r²SCAN on HSE06 geometries run on 4H-SiC, complex formed by a vanadium dopant on a silicon site and a phosphorus dopant on a carbon site, 4H polytype, charge +1, spin 1/2, on the quasi-cubic site of C and the quasi-cubic site of Si, about Cs symmetry, nucleus: V with 4 C at 1.89 to 2.40 Å, 1 P at 2.31 Å and 1 Si at 2.63 Å, part of the defect and with the most spin (remark: transition-metal guests' couplings missed their lab check; the orbital term is left out, and may be large) finished: A_iso(⁵¹V) = -35.5 MHz, ⁵¹V anisotropic hyperfine coupling constant b (A_∥ = A_iso + 2b) = -76.6 MHz